DFT results

Fe₃Ir (P2/m, monoclinic) by DFT (r2SCAN) => minimum Fe–Fe interatomic distance 2.48 Å, Fe–Ir nearest-neighbor distance 2.53 Å
NbVAl₆ (P4/mmm, tetragonal) by DFT (r2SCAN) => minimum Al–Al interatomic distance 2.68 Å, Nb–Al nearest-neighbor distance 2.68 Å, V–Al nearest-neighbor distance 2.68 Å
La5Y3 (Cmmm) by DFT (r2SCAN) => La–Y nearest-neighbor distance 3.64 Å, minimum La–La interatomic distance 3.68 Å
Mn₃RhPd₁₂ (P4/mmm, tetragonal) by DFT (r2SCAN) => Mn–Pd nearest-neighbor distance 2.75 Å, minimum Pd–Pd interatomic distance 2.75 Å, Rh–Pd nearest-neighbor distance 2.75 Å
Ba2LuBiO6 (Fm-3m) by DFT (r2SCAN) => Bi–O nearest-neighbor distance 2.09 Å, Lu–O nearest-neighbor distance 2.17 Å, Ba–O nearest-neighbor distance 3.02 Å
LiNp₄O₁₂ (P1̄, triclinic) by DFT (r2SCAN) => Np–O nearest-neighbor distance 1.86 Å, Li–O nearest-neighbor distance 2.10 Å
ZnGaCr₄Se₈ (F4̄3m, cubic) by DFT (r2SCAN) => Zn–Se nearest-neighbor distance 2.46 Å, Ga–Se nearest-neighbor distance 2.47 Å, Cr–Se nearest-neighbor distance 2.54 Å
Ba4InBi8 (Pmm2) by r2SCAN+rVV10 => In–Bi nearest-neighbor distance 3.00 Å, minimum Bi–Bi interatomic distance 3.15 Å, Ba–Bi nearest-neighbor distance 3.54 Å, Ba–In nearest-neighbor distance 3.77 Å
LaRu₂B₂ (Fddd, orthorhombic) by DFT (r2SCAN) => Ru–B nearest-neighbor distance 2.10 Å, La–B nearest-neighbor distance 2.95 Å
RuIrZn₆ (Pmm2, orthorhombic) by DFT (r2SCAN) => minimum Zn–Zn interatomic distance 2.57 Å, Ru–Zn nearest-neighbor distance 2.60 Å, Ir–Zn nearest-neighbor distance 2.61 Å
Ca₃Au₃Ga₈ (C2/m, monoclinic) by DFT (r2SCAN) => Au–Ga nearest-neighbor distance 2.59 Å, minimum Ga–Ga interatomic distance 2.63 Å, Ca–Ga nearest-neighbor distance 3.07 Å, Ca–Au nearest-neighbor distance 3.16 Å
TiV₆Al₂ (C2/m, monoclinic) by DFT (r2SCAN) => minimum V–V interatomic distance 2.55 Å, V–Al nearest-neighbor distance 2.62 Å, Ti–V nearest-neighbor distance 2.68 Å
ScMg2Zr (P4mm) by DFT (r2SCAN) => minimum Mg–Mg interatomic distance 3.12 Å, Sc–Zr nearest-neighbor distance 3.13 Å
Nb₂CrB₂ (P4/mbm, tetragonal) by DFT (r2SCAN) => minimum B–B interatomic distance 1.85 Å, Nb–B nearest-neighbor distance 2.39 Å, Cr–B nearest-neighbor distance 2.41 Å
K2TcCl6 (Fm-3m) by r2SCAN+rVV10 => Tc–Cl nearest-neighbor distance 2.36 Å, K–Cl nearest-neighbor distance 3.43 Å
Rb₃Sc₂TiTe₆ (C2/m, monoclinic) by r2SCAN+rVV10 => Ti–Te nearest-neighbor distance 2.89 Å, Sc–Te nearest-neighbor distance 2.95 Å, Rb–Te nearest-neighbor distance 3.57 Å
BaIr₂Ga₉ (P6/mmm, hexagonal) by DFT (r2SCAN) => Ir–Ga nearest-neighbor distance 2.35 Å, Ba–Ga nearest-neighbor distance 3.54 Å
Y₂Cu₃Si (Pmm2, orthorhombic) by DFT (r2SCAN) => Cu–Si nearest-neighbor distance 2.35 Å, minimum Cu–Cu interatomic distance 2.44 Å, Y–Cu nearest-neighbor distance 2.98 Å
Mg₃Au₄Zn₂ (C2/m, monoclinic) by DFT (r2SCAN) => Au–Zn nearest-neighbor distance 2.71 Å, Mg–Au nearest-neighbor distance 2.71 Å
Rb₄MgBr₆ (R3̄c, rhombohedral) by r2SCAN+rVV10 => Mg–Br nearest-neighbor distance 2.72 Å, Rb–Br nearest-neighbor distance 3.33 Å
Li₃Mn₃CrO₈ (C2/m, monoclinic) by r2SCAN+U => Mn–O nearest-neighbor distance 1.90 Å, Cr–O nearest-neighbor distance 1.97 Å, Li–O nearest-neighbor distance 2.04 Å
(NH₄)₂Fe(C₂O₄)Cl₃·2H₂O (P2₁/m, monoclinic) by r2SCAN+U+rVV10 => H–O nearest-neighbor distance 0.96 Å, N–H nearest-neighbor distance 1.02 Å, C–O nearest-neighbor distance 1.23 Å, Fe–O nearest-neighbor distance 2.07 Å, H–Cl nearest-neighbor distance 2.27 Å, Fe–Cl nearest-neighbor distance 2.31 Å
Rb2CaSnO4 (I-4) by DFT (r2SCAN) => Sn–O nearest-neighbor distance 1.96 Å, Ca–O nearest-neighbor distance 2.22 Å, Rb–O nearest-neighbor distance 2.82 Å
Y₃SbO₃ (C2/m, monoclinic) by DFT (r2SCAN) => Y–O nearest-neighbor distance 2.19 Å, Y–Sb nearest-neighbor distance 3.17 Å